Calculated properties

LaTiAsO$_{2}$ (space group No. 63), at 300 K / r2SCAN meta-GGA (remark: metallic, and in good metals electrons carry most of the heat; the lattice part leaves out scattering by electrons, so may be too high) / lattice thermal conductivity (a) 7.6 W/(m K) / lattice thermal conductivity (b) 7.1 W/(m K) / lattice thermal conductivity (c) 7.0 W/(m K)
Na$_{2}$Mg$_{2}$AsP (space group No. 99), at 300 K / r2SCAN meta-GGA / lattice thermal conductivity (a) 2.2 W/(m K) / lattice thermal conductivity (b) 2.2 W/(m K) / lattice thermal conductivity (c) 1.4 W/(m K)
RbAlF4 (space group Pmmn), at 300 K / r2SCAN meta-GGA / lattice thermal conductivity 3.0 W/(m K) / isotopically pure lattice thermal conductivity 3.0 W/(m K) / lattice thermal conductivity in 100 nm grains 2.9 W/(m K) / lattice thermal diffusivity 1.2 mm²/s / isochoric heat capacity 2.47 MJ/(m³ K) / heat capacity weighted anharmonic linewidth percent of frequency 4.0
KLuO2 (space group R-3m), at 300 K / r2SCAN meta-GGA / lattice thermal conductivity (a) 13 W/(m K) / lattice thermal conductivity (b) 13 W/(m K) / lattice thermal conductivity (c) 4.2 W/(m K)
Sn$_{3}$Se$_{2}$S$_{2}$ (space group No. 12), at 600 K / r2SCAN+rVV10 / lattice thermal conductivity 1.0 W/(m K) / isotopically pure lattice thermal conductivity 1.0 W/(m K) / lattice thermal conductivity in 100 nm grains 0.88 W/(m K) / lattice thermal diffusivity 0.70 mm²/s / isochoric heat capacity 1.47 MJ/(m³ K) / heat capacity weighted anharmonic linewidth percent of frequency 4.7
Nb2NiSe2S4 (space group C2/m), at 600 K / r2SCAN+rVV10 / lattice thermal conductivity 7.9 W/(m K) / isotopically pure lattice thermal conductivity 8.0 W/(m K) / lattice thermal conductivity in 100 nm grains 5.2 W/(m K) / lattice thermal diffusivity 3.9 mm²/s / isochoric heat capacity 2.03 MJ/(m³ K) / heat capacity weighted anharmonic linewidth percent of frequency 1.6
manganese chromium oxide Mn$_{5}$CrO$_{12}$ (space group No. 12), at 300 K / r2SCAN+U+rVV10 / lattice thermal conductivity (a) 84 W/(m K) / lattice thermal conductivity (b) 76 W/(m K) / lattice thermal conductivity (c) 6.1 W/(m K)
Mo$_{2}$Te$_{3}$Se (space group No. 187), at 300 K / r2SCAN+rVV10 / lattice thermal conductivity (a) 30 W/(m K) / lattice thermal conductivity (b) 30 W/(m K) / lattice thermal conductivity (c) 1.3 W/(m K)